| Formula | Space group | Theory | Remark | Result |
|---|---|---|---|---|
| GeNiSb | R-3m | r2SCAN | - | crystal density 7.066 g/cc; mean nearest-neighbour distance 2.460 Å; unit-cell edge length a 3.957 Å; lattice constant c 26.32 Å; average Ge-site bond length (10 nearest neighbors) 2.721 Å |
| AgAuPdSn | I-4m2 | r2SCAN | - | crystal density 12.38 g/cc; mean nearest-neighbour distance 2.857 Å; unit-cell edge length a 4.459 Å; lattice constant c 7.148 Å; average Sn-site bond length (12 nearest neighbors) 2.956 Å |
| OSr2Te | P4/nmm | r2SCAN | doubtful: two programs disagree under PBEsol | crystal density 4.835 g/cc; mean nearest-neighbour distance 2.663 Å |
| Al8Ga | I4/mmm | r2SCAN | - | crystal density 3.302 g/cc; mean nearest-neighbour distance 2.807 Å; unit-cell edge length a 8.517 Å; lattice constant c 3.959 Å; average Ga-site bond length (12 nearest neighbors) 2.836 Å |